First-principles data

bilayer with antimony triiodide on top of Bi₂Te₂S by r²SCAN+rVV10 with HSE06 band edges → CBO (SbI₃ − Bi₂Te₂S) 0.988 eV
WSSe on PbI2 by r²SCAN+rVV10 with HSE06 band edges → CBO (WSSe − PbI₂) 1.007 eV
bilayer with lead iodide on top of In2Se3-down by r²SCAN+rVV10 with HSE06 band edges → CBO (PbI₂ − In₂Se₃-down) -0.341 eV
bilayer with lead iodide on top of tin monosulfide by r²SCAN+rVV10 with HSE06 band edges → CBO (PbI₂ − SnS) -1.375 eV
ZrSe2 on BiITe by r²SCAN+rVV10 with HSE06 band edges → CBO (ZrSe₂ − BiITe) -0.109 eV
MoTe2 on BiBrTe by r²SCAN+rVV10 with HSE06 band edges → CBO (MoTe₂ − BiBrTe) 0.877 eV
bilayer with germanium diiodide on top of BiClTe by r²SCAN+rVV10 with HSE06 band edges → CBO (GeI₂ − BiClTe) 0.936 eV
bilayer with bismuth tellurobromide on top of In2Se3-tet by r²SCAN+rVV10 with HSE06 band edges (remark: unreliable, as it has next to no gap) → CBO (BiTeBr − In₂Se₃-tet) -1.686 eV
bilayer with Bi₂Te₂Se on top of tin diselenide by r²SCAN+rVV10 with HSE06 band edges → CBO (Bi₂Te₂Se − SnSe₂) -0.120 eV
GaTe on PbI2 by r²SCAN+rVV10 with HSE06 band edges → CBO (GaTe − PbI₂) 0.802 eV
bilayer with GeBi₂Te₄ on top of bismuth tellurochloride by r²SCAN+rVV10 with HSE06 band edges (remark: unreliable, as it has next to no gap) → CBO (GeBi₂Te₄ − BiTeCl) 0.986 eV
bilayer with hafnium disulfide on top of Bi₂Te₂S by r²SCAN+rVV10 with HSE06 band edges → CBO (HfS₂ − Bi₂Te₂S) 0.210 eV